DFT results

HSE06 predicts that C on Al's site next to Ga on Al's site in α-Al2O3 (R-3c) (charge +3, spin 1, about C1 symmetry, nucleus: Al with 6 O at 1.82 to 1.99 Å, 1.88 Å from the atom with the most spin) (remark: the isotropic part lacks core polarization) has a smallest-magnitude principal value of the ²⁷Al hyperfine tensor of -11.6 MHz, a principal ²⁷Al hyperfine coupling of second-largest magnitude of -13.3 MHz and a principal ²⁷Al hyperfine coupling of largest magnitude of -13.6 MHz.

HSE06 gives the Zr–Ca complex (Zr(Al)–Ca(Al)) in aluminum nitride (charge +1, spin 1/2, about C1 symmetry, nucleus: Al with 4 N at 1.85 to 1.90 Å, 1.9 Å from the atom with the most spin, the lower in isotropic coupling's size of 2 such) (remark: the isotropic part lacks core polarization) a smallest-magnitude principal value of the ²⁷Al hyperfine tensor of -25.7 MHz, a principal ²⁷Al hyperfine coupling of second-largest magnitude of -27.6 MHz and a principal ²⁷Al hyperfine coupling of largest magnitude of -28.4 MHz.